{"compound": "PmTaBr8", "space_group": "P-1", "method": "r²SCAN+rVV10", "mean atomic volume [Å³ per atom]": 37.6}